Simulation summary

Within r2SCAN meta-GGA, the AlPdZr2 (110) surface [P4/mmm] (d_slab = 4.2 Å) is found to have a work function of 3.74 eV.
Within r2SCAN+rVV10, the (0001) surface of Pd3Te2 [R32] (5.3 Å film) is found to have a work function of 4.63 eV.
Within DFT (PBEsol), the TiNi (001) surface [Pnma] (d_slab = 10.1 Å) is found to have a work function of 3.80 eV.
Within DFT (PBEsol), the Heusler SnPd2Hf (110) surface [Fm-3m] (d_slab = 9.2 Å) is found to have a work function of 4.28 eV.
the NiFeCaAs2 (100) surface [I-4m2] (d_slab = 6.0 Å) was studied in WC (remark: not the ground state), where its work function equals 3.63 eV.
the Hf3N (11-20) surface [R-3c] (d_slab = 11.0 Å) was studied in r2SCAN+SOC, where its work function equals 3.33 eV.
A sheet of Bi2Te3-type In2Te3 [R-3m] (2 layers) was studied in rev-vdW-DF2, where its work function equals 5.42 eV.
the Al2PtBa (001) surface [Cmcm] (d_slab = 11.0 Å) was studied in r2SCAN meta-GGA, where its work function equals 3.33 eV.
Within DFT (PBEsol), the CuPdPtHf (100) surface [I-4m2] (d_slab = 9.9 Å) is found to have a work function of 4.51 eV.
The (110) surface of Ir3Ga2Al [P4/mmm] (8.5 Å film) was studied in DFT (PBEsol), where its work function equals 5.11 eV.
the GaZn2Au (110) surface [P4/mmm] (d_slab = 12.3 Å) was studied in r2SCAN meta-GGA, where its work function equals 4.35 eV.
Within r2SCAN meta-GGA, a (10-10) film of Ti4Ir3 (about 13 Å thick, with Nb for the outermost Ti) is found to have a work function of 3.83 eV.
Within EV93, the (11-20) surface of GdAl2Si2 [P-3m1] (8.3 Å film) is found to have a work function of 3.62 eV.
The (100) surface of La3CoBi [I4/mcm] (11.2 Å film) was studied in r2SCAN meta-GGA, where its work function equals 2.19 eV.
Within PBEsol+SOC, a (0001) surface slab of Au2Pt3 (≈12-Å-thick layer, film plane {111} in the underlying cubic frame) is found to have a work function of 5.93 eV.
Within r2SCAN+D3(BJ), a nanosheet of Ta5S8 [C2/m] (1-layer) is found to have a work function of 5.86 eV.
the NbTiGe (100) surface [I4/mmm] (d_slab = 11.2 Å) was studied in DFT-LDA, where its work function equals 4.26 eV.
Within HSE06 hybrid DFT, the (010) surface of HfCo6Zn5 [Cmmm] (18.2 Å film) (remark: doubtful: the cells may be in different spin or electronic states, so their differences needn't come from the stated change) is found to have a work function of 4.58 eV.
Within r2SCAN+D3(BJ), the (100) surface of In4SbSe3 [I4/mmm] (8.8 Å film) is found to have a work function of 4.24 eV.
Within HSE06 hybrid DFT, the (110) surface of ZrWO4 [I41/amd] (7.0 Å film) is found to have a work function of 3.33 eV.
Within r2SCAN meta-GGA, the AgPt4 (10-11) surface [R-3m] (d_slab = 7.2 Å) is found to have a work function of 5.52 eV.
the Pt7Rh3 (100) surface [C2/m] (d_slab = 6.9 Å) was studied in SOGGA, where its work function equals 4.77 eV.
A (100) surface slab of PdSc2Si2 (~13 Å thick, indexed on the ordered crystal's axes, outermost Sc replaced by Zr) was studied in HSE06 hybrid DFT, where its work function equals 3.72 eV.
Within HSEsol, the Zn5Au2Co (100) surface [I4/mmm] (d_slab = 7.9 Å) (remark: doubtful) is found to have a work function of 4.35 eV.
Within DFT (PBEsol), the SnAu2In2 (010) surface [P21/m] (d_slab = 4.7 Å) is found to have a work function of 4.34 eV.
Within HSE06 hybrid DFT, the Al3AuY4 (110) surface [P4/mmm] (d_slab = 7.6 Å) is found to have a work function of 3.65 eV.
the Rh2LaP2 (100) surface [I4/mmm] (d_slab = 8.3 Å) was studied in BEEF-vdW, where its work function equals 4.24 eV.
A (001) surface slab of RuMgO4 (~10 Å thick, indexed on the ordered crystal's axes, outermost O replaced by Se) was studied in r2SCAN meta-GGA (remark: doubtful), where its work function equals 5.54 eV.
the Mn6Ge2P (10-10) surface [P-62m] (d_slab = 21.9 Å) was studied in DFT-LDA (remark: doubtful: the result may owe much to the strain of another method's geometry), where its work function equals 4.31 eV.
The (11-20) surface of AuAg [P-6m2] (4.3 Å film) was studied in WC, where its work function equals 4.95 eV.
Within MS-B86bl, the Ag2Te3 (001) surface [Immm] (d_slab = 14.9 Å) is found to have a work function of 4.88 eV.
the Ni7TaAs2 (100) surface [I4/mmm] (d_slab = 5.5 Å) was studied in r2SCAN meta-GGA, where its work function equals 4.58 eV.